DFT results

WCl5* + B* → WCl4* + BCl* on W(110) by harmonic transition-state theory on optB88-vdW//rev-vdW-DF2 (remark: the same calculation in rev-vdW-DF2 missed its lab check on barriers; the barrier may be far too high, as the path may not begin at the reactant's lowest pose; only an estimate, as no saddle converged) → log10(k_f/s⁻¹) at 200 °C, per site at unit coverages 6.5, log10(k_f/s⁻¹) at 300 °C, per site at unit coverages 7.4, log10(k_f/s⁻¹) at 400 °C, per site at unit coverages 8.1, log₁₀(k_−1/s⁻¹), reverse step, per site with θ = 1 for each reacting adsorbate, T = 300 °C 3.9
the reaction BH2I* → BHI* + H* on Mo(321) by harmonic transition-state theory on rev-vdW-DF2 (remark: this method missed its lab check on barriers) → base-10 logarithm of the forward reaction rate constant in s⁻¹ at 200 °C 7.1, base-10 logarithm of the forward reaction rate constant in s⁻¹ at 300 °C 8.2, base-10 logarithm of the forward reaction rate constant in s⁻¹ at 400 °C 8.9, log₁₀(k_−1/s⁻¹), reverse step, per site with θ = 1 for each reacting adsorbate, T = 300 °C 8.5, log10 of the probability of reaction per surface impingement from the gas at 300 °C 0.0
the reaction Rh(acac)3* → Rh(CH3C(O)CHC(CH2)O)(acac)2* + H* on Rh(111) precovered with 15.9 Si per nm², 1.57 nm² cell, acac: acetylacetonate by harmonic transition-state theory on RPBE//rev-vdW-DF2 (remark: the reactant is unbound in this method, so this means little) → base-10 logarithm of the forward reaction rate constant in s⁻¹ at 200 °C -12.5, base-10 logarithm of the forward reaction rate constant in s⁻¹ at 300 °C -8.4, base-10 logarithm of the forward reaction rate constant in s⁻¹ at 400 °C -5.4
decomposition of adsorbed CHOH to adsorbed CH and adsorbed OH on the Ir(111) surface by harmonic transition-state theory on optB88-vdW//rev-vdW-DF2 (remark: the same calculation in rev-vdW-DF2 missed its lab check on barriers) → base-10 logarithm of the forward reaction rate constant in s⁻¹ at 200 °C 6.3, base-10 logarithm of the forward reaction rate constant in s⁻¹ at 300 °C 7.3, base-10 logarithm of the forward reaction rate constant in s⁻¹ at 400 °C 8.1, log₁₀(k_−1/s⁻¹), reverse step, per site with θ = 1 for each reacting adsorbate, T = 300 °C 5.5
CH3C(C)CHC(CH3)CH2O* → CH3C(C)CHC(CH3)CHO* + H* on Ru(10-11) by harmonic transition-state theory on optB88-vdW//rev-vdW-DF2 (remark: the same calculation in rev-vdW-DF2 missed its lab check on barriers) → base-10 logarithm of the forward reaction rate constant in s⁻¹ at 200 °C 7.8, base-10 logarithm of the forward reaction rate constant in s⁻¹ at 300 °C 8.8, base-10 logarithm of the forward reaction rate constant in s⁻¹ at 400 °C 9.5, log₁₀(k_−1/s⁻¹), reverse step, per site with θ = 1 for each reacting adsorbate, T = 300 °C 1.3
reaction Cu(acac)* + O* → Cu(CH3C(O)CHC(CH2)O)* + OH* on Cu(111), acac: acetylacetonate by harmonic transition-state theory on RPBE//rev-vdW-DF2 → log10(k_f/s⁻¹) at 200 °C, per site at unit coverages -0.4, log10(k_f/s⁻¹) at 300 °C, per site at unit coverages 1.6, log10(k_f/s⁻¹) at 400 °C, per site at unit coverages 3.1, log₁₀(k_−1/s⁻¹), reverse step, per site with θ = 1 for each reacting adsorbate, T = 300 °C 8.9
the reaction RhH(PF3)3* → Rh(PF3)3* + H* on Al/Rh-terminated RhAl(110) by harmonic transition-state theory on optB88-vdW//rev-vdW-DF2 (remark: the same calculation in rev-vdW-DF2 missed its lab check on barriers) → base-10 logarithm of the forward reaction rate constant in s⁻¹ at 200 °C 12.3, base-10 logarithm of the forward reaction rate constant in s⁻¹ at 300 °C 12.4, base-10 logarithm of the forward reaction rate constant in s⁻¹ at 400 °C 12.6, log₁₀(k_−1/s⁻¹), reverse step, per site with θ = 1 for each reacting adsorbate, T = 300 °C 10.6
the reaction cyclo[C(CH2CH3)(SiCl)CHCHCHCH]* → (EtCp)* + SiCl* on Si-terminated CoSi2(111) by harmonic transition-state theory on rev-vdW-DF2 (remark: this method missed its lab check on barriers) → base-10 logarithm of the forward reaction rate constant in s⁻¹ at 200 °C 4.8, base-10 logarithm of the forward reaction rate constant in s⁻¹ at 300 °C 6.5, base-10 logarithm of the forward reaction rate constant in s⁻¹ at 400 °C 7.7, log₁₀(k_−1/s⁻¹), reverse step, per site with θ = 1 for each reacting adsorbate, T = 300 °C 3.7
Co(CO)* → Co* + CO* on the Al/Co-terminated (110) surface of CoAl by harmonic transition-state theory on r2SCAN+rVV10//rev-vdW-DF2 (remark: the same calculation in rev-vdW-DF2 missed its lab check on barriers; the energy of spin polarization is rev-vdW-DF2's; the program warned about an electronic state; the slab's lower magnetic state isn't used) → base-10 logarithm of the forward reaction rate constant in s⁻¹ at 200 °C 11.7, base-10 logarithm of the forward reaction rate constant in s⁻¹ at 300 °C 11.8, base-10 logarithm of the forward reaction rate constant in s⁻¹ at 400 °C 11.9, log₁₀(k_−1/s⁻¹), reverse step, per site with θ = 1 for each reacting adsorbate, T = 300 °C 7.6
reaction Al(CH3CH(CH2)CH3)(iPr-amd)* → Al(iPr-amd)* + CH3CH(CH2)CH3* on Al/Ni-terminated NiAl(110), iPr-amd: N,N'-diisopropylacetamidinate by harmonic transition-state theory on r2SCAN+rVV10//rev-vdW-DF2 (remark: the same calculation in rev-vdW-DF2 missed its lab check on barriers) → base-10 logarithm of the forward reaction rate constant in s⁻¹ at 200 °C 7.2, base-10 logarithm of the forward reaction rate constant in s⁻¹ at 300 °C 8.4, base-10 logarithm of the forward reaction rate constant in s⁻¹ at 400 °C 9.2, log₁₀(k_−1/s⁻¹), reverse step, per site with θ = 1 for each reacting adsorbate, T = 300 °C 9.0
dissociation of adsorbed Al(CH3CH(CH2)CH3)3I into adsorbed Al(CH3CH(CH2)CH3)3 and I on Al-terminated Al3Ta(110) by harmonic transition-state theory on r2SCAN+rVV10//rev-vdW-DF2 (remark: the same calculation in rev-vdW-DF2 missed its lab check on barriers; only an estimate, as no saddle converged) → base-10 logarithm of the forward reaction rate constant in s⁻¹ at 200 °C 8.2, base-10 logarithm of the forward reaction rate constant in s⁻¹ at 300 °C 9.0, base-10 logarithm of the forward reaction rate constant in s⁻¹ at 400 °C 9.6, log₁₀(k_−1/s⁻¹), reverse step, per site with θ = 1 for each reacting adsorbate, T = 300 °C 8.4
the reaction NbF5* → NbF4* + F* on Si-terminated NbSi2(10-12) by harmonic transition-state theory on rev-vdW-DF2 (remark: this method missed its lab check on barriers) → base-10 logarithm of the forward reaction rate constant in s⁻¹ at 200 °C 12.5, base-10 logarithm of the forward reaction rate constant in s⁻¹ at 300 °C 12.6, base-10 logarithm of the forward reaction rate constant in s⁻¹ at 400 °C 12.6, log₁₀(k_−1/s⁻¹), reverse step, per site with θ = 1 for each reacting adsorbate, T = 300 °C 5.7, log10 of the probability of reaction per surface impingement from the gas at 300 °C -0.1
the reaction SiCl2N(CH3)2* → N(CH3)2* + SiCl2* on Si-terminated tetragonal MoSi2(112) by harmonic transition-state theory on optB88-vdW//rev-vdW-DF2 (remark: the same calculation in rev-vdW-DF2 missed its lab check on barriers) → base-10 logarithm of the forward reaction rate constant in s⁻¹ at 200 °C 9.5, base-10 logarithm of the forward reaction rate constant in s⁻¹ at 300 °C 10.1, base-10 logarithm of the forward reaction rate constant in s⁻¹ at 400 °C 10.6, log₁₀(k_−1/s⁻¹), reverse step, per site with θ = 1 for each reacting adsorbate, T = 300 °C 9.7
loss of one H atom from adsorbed SiH3I to the Si/Ti-terminated Ti5Si3(0001) surface, leaving SiH2I* and H* by harmonic transition-state theory on r2SCAN+rVV10//rev-vdW-DF2 (remark: the same calculation in rev-vdW-DF2 missed its lab check on barriers; run without spin, with rev-vdW-DF2's change with spin added; the program warned about an electronic state; an adsorbate has partly split; the barrier may be too low, as DFT didn't follow the whole path; it probably has a faster way to split) → base-10 logarithm of the forward reaction rate constant in s⁻¹ at 200 °C 9.7, base-10 logarithm of the forward reaction rate constant in s⁻¹ at 300 °C 10.3, base-10 logarithm of the forward reaction rate constant in s⁻¹ at 400 °C 10.8
loss of one H atom from adsorbed AlH3Br to the Al/Sc-terminated Al3Sc(111) surface, leaving AlH2Br* and H* by harmonic transition-state theory on r2SCAN+rVV10//rev-vdW-DF2 (remark: the same calculation in rev-vdW-DF2 missed its lab check on barriers; the saddle has no imaginary mode on a rigid slab; the saddle is mainly another motion than the bond's breaking) → base-10 logarithm of the forward reaction rate constant in s⁻¹ at 200 °C 12.8, base-10 logarithm of the forward reaction rate constant in s⁻¹ at 300 °C 12.6, base-10 logarithm of the forward reaction rate constant in s⁻¹ at 400 °C 12.5, log₁₀(k_−1/s⁻¹), reverse step, per site with θ = 1 for each reacting adsorbate, T = 300 °C 7.7
the reaction Ru(CH3)Cl3* → RuCl3* + CH3* on Al-terminated RuAl(100) by harmonic transition-state theory on RPBE//rev-vdW-DF2 (remark: further bonds break past the saddle) → base-10 logarithm of the forward reaction rate constant in s⁻¹ at 200 °C 1.0, base-10 logarithm of the forward reaction rate constant in s⁻¹ at 300 °C 3.0, base-10 logarithm of the forward reaction rate constant in s⁻¹ at 400 °C 4.4
formation of Al(N(CH3)2)(Cp)* and N(CH3)2* from Al(N(CH3)2)2(Cp)* on IrAl(110) terminated by both Al and Ir atoms by harmonic transition-state theory on RPBE//rev-vdW-DF2 → base-10 logarithm of the forward reaction rate constant in s⁻¹ at 200 °C 2.0, base-10 logarithm of the forward reaction rate constant in s⁻¹ at 300 °C 4.0, base-10 logarithm of the forward reaction rate constant in s⁻¹ at 400 °C 5.4, log₁₀(k_−1/s⁻¹), reverse step, per site with θ = 1 for each reacting adsorbate, T = 300 °C 2.5, log10 of the probability of reaction per surface impingement from the gas at 300 °C -6.6
CH2OH* → CHOH* + H* on Ni(111) by harmonic transition-state theory on rev-vdW-DF2 (remark: this method missed its lab check on barriers) → base-10 logarithm of the forward reaction rate constant in s⁻¹ at 200 °C 9.9, base-10 logarithm of the forward reaction rate constant in s⁻¹ at 300 °C 10.6, base-10 logarithm of the forward reaction rate constant in s⁻¹ at 400 °C 11.0, log₁₀(k_−1/s⁻¹), reverse step, per site with θ = 1 for each reacting adsorbate, T = 300 °C 6.6
the reaction CH3Cl* → CH3* + Cl* on Si-terminated MnP-type RhSi(011) (axes b < a < c) by harmonic transition-state theory on r2SCAN+rVV10//rev-vdW-DF2 (remark: the same calculation in rev-vdW-DF2 missed its lab check on barriers) → base-10 logarithm of the forward reaction rate constant in s⁻¹ at 200 °C 5.1, base-10 logarithm of the forward reaction rate constant in s⁻¹ at 300 °C 6.3, base-10 logarithm of the forward reaction rate constant in s⁻¹ at 400 °C 7.2, log₁₀(k_−1/s⁻¹), reverse step, per site with θ = 1 for each reacting adsorbate, T = 300 °C -12.1, log10 of the probability of reaction per surface impingement from the gas at 300 °C -4.3
OCHCHCO* → OCCHCO* + H* on Co(0001) by harmonic transition-state theory on RPBE//rev-vdW-DF2 → base-10 logarithm of the forward reaction rate constant in s⁻¹ at 200 °C 11.8, base-10 logarithm of the forward reaction rate constant in s⁻¹ at 300 °C 12.1, base-10 logarithm of the forward reaction rate constant in s⁻¹ at 400 °C 12.3, log₁₀(k_−1/s⁻¹), reverse step, per site with θ = 1 for each reacting adsorbate, T = 300 °C 8.4, log10 of the probability of reaction per surface impingement from the gas at 300 °C -3.5
scission of AlBr2Cl* into AlBr2* and Cl* on γ-TiAl(110) terminated by Al by harmonic transition-state theory on RPBE//rev-vdW-DF2 → base-10 logarithm of the forward reaction rate constant in s⁻¹ at 200 °C 10.9, base-10 logarithm of the forward reaction rate constant in s⁻¹ at 300 °C 11.2, base-10 logarithm of the forward reaction rate constant in s⁻¹ at 400 °C 11.5, log₁₀(k_−1/s⁻¹), reverse step, per site with θ = 1 for each reacting adsorbate, T = 300 °C 11.3, log10 of the probability of reaction per surface impingement from the gas at 300 °C 0.0
dissociation of adsorbed SiHF3 into SiF3* and H* on Si-terminated Mo3Si(110) by harmonic transition-state theory on rev-vdW-DF2 (remark: this method missed its lab check on barriers) → base-10 logarithm of the forward reaction rate constant in s⁻¹ at 200 °C 13.0, base-10 logarithm of the forward reaction rate constant in s⁻¹ at 300 °C 13.1, base-10 logarithm of the forward reaction rate constant in s⁻¹ at 400 °C 13.1, log₁₀(k_−1/s⁻¹), reverse step, per site with θ = 1 for each reacting adsorbate, T = 300 °C 12.6, log10 of the probability of reaction per surface impingement from the gas at 300 °C 0.0
scission of chemisorbed RuCl(CO)3 into adsorbed Ru(CO)3 and adsorbed Cl on CsCl-type RuSi(110) with Ru/Si termination by harmonic transition-state theory on r2SCAN+rVV10//rev-vdW-DF2 (remark: the same calculation in rev-vdW-DF2 missed its lab check on barriers) → base-10 logarithm of the forward reaction rate constant in s⁻¹ at 200 °C 6.6, base-10 logarithm of the forward reaction rate constant in s⁻¹ at 300 °C 7.8, base-10 logarithm of the forward reaction rate constant in s⁻¹ at 400 °C 8.7, log₁₀(k_−1/s⁻¹), reverse step, per site with θ = 1 for each reacting adsorbate, T = 300 °C 7.8
loss of one H atom from adsorbed CH3OH to the Ni/Si-terminated NiSi(111) surface, leaving CH2OH* and H* by harmonic transition-state theory on rev-vdW-DF2 (remark: this method missed its lab check on barriers) → base-10 logarithm of the forward reaction rate constant in s⁻¹ at 200 °C -2.3, base-10 logarithm of the forward reaction rate constant in s⁻¹ at 300 °C 0.4, base-10 logarithm of the forward reaction rate constant in s⁻¹ at 400 °C 2.3, log₁₀(k_−1/s⁻¹), reverse step, per site with θ = 1 for each reacting adsorbate, T = 300 °C -3.2, log10 of the probability of reaction per surface impingement from the gas at 300 °C -9.1